DFT results

Formula  System  Functional  Remark  Segregation energy from its most stable site in bulk Ir (negative if bound) (most stable site) [eV]
Ti at the Σ9 (221)[1-10] symmetric tilt boundary in face-centred cubic Ir  solute concentration per unit boundary area: 1.13 nm⁻²  DFT-PBEsol  the same calculation in r2SCAN missed its lab check  -0.21